First-principles data

With HSE06 hybrid DFT, we obtain for orthorhombic As$_{4}$Cd$_{5}$P$_{2}$Rb$_{2}$Zn$_{3}$ in Fmm2, #42 a theoretical electronic band gap of 0.91 eV.
When unstrained SiC (8H, P63mc) is measured, the band gap is 2.86 eV (indirect, exciton gap). With TASK, we obtain for 8H-silicon carbide in P6$_{3}$mc, #186 ((11$\bar{2}$0) biaxial strain, ε$_{∥}$ = -2.4%, ε$_{⊥}$ = 0) a theoretical electronic band gap of 2.18 eV.
Calculations on trigonal NaO$_{8}$ScW$_{2}$ in P$\bar{3}$m1, #164 with DD-r2SCANH yield a theoretical electronic band gap of 7.32 eV.
Calculations on rhombohedral AsB$_{2}$Sb in R3m, #160 with DFT (PBEsol) yield a theoretical electronic band gap of 0.56 eV.
With SOGGA, we obtain for trigonal In$_{2}$Se$_{6}$Sn$_{3}$ in P$\bar{3}$1m, #162 a theoretical electronic band gap of 0.00 eV.
Calculations on orthorhombic BrIN$_{2}$Sn$_{2}$ in Pmm2, #25 with HSE06+D3(BJ) yield a theoretical electronic band gap of 1.87 eV.
With MS1, we obtain for trigonal Ba$_{3}$O$_{9}$SrTa$_{2}$ in P$\bar{3}$m1, #164 a theoretical electronic band gap of 3.85 eV.
With DFT-LDA, we obtain for tetragonal NbPt$_{3}$ in I4/mmm, #139 (+1.2% isotropic strain within the (001) plane) a theoretical electronic band gap of 0.00 eV.
Calculations on hexagonal La$_{3}$Mg$_{3}$PdPt$_{2}$ in P$\bar{6}$2m, #189 with HSE06 hybrid DFT yield a theoretical electronic band gap of 0.00 eV.
Calculations on orthorhombic B$_{4}$CoCr$_{4}$Ni in Pmmm, #47 (+2% isotropic strain within the (100) plane) with HSE06 hybrid DFT yield a theoretical electronic band gap of 0.00 eV.
With AM05, we obtain for L12 Pt$_{3}$Sn in Pm$\bar{3}$m, #221 a theoretical electronic band gap of 0.00 eV.
In experiments on ZnF2 (P42/mnm), the band gap is 7.0 eV. With DFT (PBEsol), we obtain for cubic ZnF$_{2}$ (zinc fluoride) in Fm$\bar{3}$m, #225 a theoretical electronic band gap of 3.39 eV.